GGA-PBEsol gives InPd₃Mg₄ [P4/mmm, #123] (-1.2% [001] uniaxial strain) a volume of 16.9 Å³/atom.